We ran HSE06 on rubidium tellurite (Rb2TeO3) in C2/m, no. 12 and found that its ε_∞ is 2.59, its real part of the refractive index is 1.61, its birefringence is 0.038, its below-bandgap Fresnel reflectance is 0.055 and its α_el is 11.6 Å³ per formula unit.

We ran r²SCAN on hafnium silicide (Hf3Si2) in P4/mbm, no. 127 and found that its directionally averaged linear thermal expansion coefficient α_L at 1000 K is 7.6 ppm/°C and its directionally averaged linear thermal expansion coefficient α_L at 1300 K is 7.7 ppm/°C.

We ran r²SCAN on the Y-Co-Ga compound YCo3Ga2 in P6/mmm, no. 191 and found that its average phonon frequency of the Y atoms is 130 cm-1, its average phonon frequency of the Co atoms is 182 cm-1 and its average phonon frequency of the Ga atoms is 167 cm-1.

When Fe2P-type barium chloride is calculated with r2SCAN+rVV10, the ΔH_f is -3.03 eV/atom. Experiment gives BaCl2 (C23, Pnma) a formation enthalpy of -859.8 kJ/mol (298 K).